Simulation summary

We ran r²SCAN+rVV10 on TiIn2Te4 (space group I-4, #82) and found that its net magnetic moment μ is 0.00 μB/atom.